{"formula": "Nb2W7", "sg": "P-3m1", "xc": "optPBE-vdW", "remark": "doubtful", "DOS within ~0.2 eV of E_F [states/eV per atom]": 0.409}
{"formula": "SiH4", "sg": "I-43m", "case": "ε_biax = -0.8% in the (111) plane", "xc": "revPBE0", "theoretical minimum direct band gap [eV]": 9.204}
{"formula": "V3Co", "sg": "Pm-3n", "case": "-2% uniaxial strain along [001]", "xc": "DFT-PBEsol", "DOS within ~0.2 eV of E_F [states/eV per atom]": 0.778, "energy difference ΔE with respect to the unstrained lattice [meV per atom]": 6.208, "uniaxial normal stress (compression negative) [GPa]": -8.237}
{"formula": "MnPd8", "sg": "I4/mmm", "case": "spins antiparallel between neighbouring (001) planes", "xc": "HSE12s", "DOS within ~0.4 eV of E_F [states/eV per atom]": 0.588, "maximum spin magnetic moment on a single atom [μ_B]": 4.540}
{"formula": "Ag4In3", "sg": "I4/mmm", "case": "5 GPa", "xc": "SOGGA", "theoretical band-gap energy [eV]": 0.00}
{"formula": "Hf4ZrTi3O4", "sg": "Cm", "case": "+1.6% biaxial strain in (010), no Poisson relaxation", "xc": "TM", "DOS within ~0.4 eV of E_F [states/eV per atom]": 0.358}
{"formula": "RhCo5", "sg": "P-62m", "xc": "DFT-PBEsol", "DOS within ~0.2 eV of E_F [states/eV per atom]": 0.992, "DOS spin polarization near E_F [%]": -34.65, "arithmetic mean of the Voigt and Reuss shear moduli [GPa]": 113.3, "modulus of elasticity (Hill average) [GPa]": 293.9, "elastic constant C11 [GPa]": 396.3, "elastic constant C12 [GPa]": 190.2}
{"formula": "Au3Al", "sg": "I4/mcm", "xc": "rMS-RPBEl", "DOS within ~0.4 eV of E_F [states/eV per atom]": 0.253}
{"formula": "ordered Ta0.75Nb0.25N", "sg": "Imm2", "xc": "DFT-r2SCAN", "average volume per atom [Å^3/atom]": 10.8}
{"formula": "LiYbAg2Sb2", "sg": "P-3m1", "case": "+3% biaxial strain in the (0001) plane", "xc": "v2-sregTM", "DOS within ~0.2 eV of E_F [states/eV per atom]": 0.126}
{"formula": "AgAlOSe", "sg": "P4/nmm", "xc": "r2SCAN+rVV10", "density ρ [g/cc]": 6.264, "mean nearest-neighbour distance [Å]": 2.320, "unit-cell edge length a [Å]": 3.627, "c [Å]": 9.262, "mean Ag-site bond distance (CN = 8) [Å]": 2.671}
{"formula": "Mg2ZnTe3", "sg": "Immm", "xc": "r2SCAN+rVV10", "DOS within ~0.2 eV of E_F [states/eV per atom]": 0.117}